| formula | space group | functional | net magnetic moment μ [μ_B/atom] |
|---|---|---|---|
| HfGe2 | Amm2, No. 38 | r2SCAN | 0.00 |
| Na6CrO4(O2)2 | P31m, No. 157 | r2SCAN | 0.00 |
| MgAl4ON4 | R3m, No. 160 | HSE06+D3 | 0.00 |
| Ba4Mg3AsO | I4/mcm, No. 140 | r2SCAN+rVV10 | 0.00 |
| Ba2BiCoO6 | I4/mmm, No. 139 | r2SCAN+U | 0.00 |
| KTi4GeO2Te2 | P4/mmm, No. 123 | r2SCAN | 0.00 |
| ScNbO4 | C2/m, No. 12 | PBEsol | 0.00 |
| Ni12Si | Im-3, No. 204 | r2SCAN | 0.57 |
| La2SnO2S3 | Pnma, No. 62 | r2SCAN+rVV10 | 0.00 |
| B15C24N13 | P-6, No. 174 | r2SCAN | 0.00 |
| KGe5P7 | P2/m | r2SCAN+rVV10 | 0.00 |
| Rh2InBi2 | P-3m1, No. 164 | PBEsol | 0.00 |
| Na3Li2NbO4(O2) | C2/c, No. 15 | r2SCAN | 0.00 |
| Lu2Hf3 | Cmcm, No. 63 | r2SCAN | 0.00 |
| RbSc3Hf2N6 | P-3m1 | r2SCAN | 0.00 |
| Pd6SiTe2 | P-62m | PBEsol | 0.00 |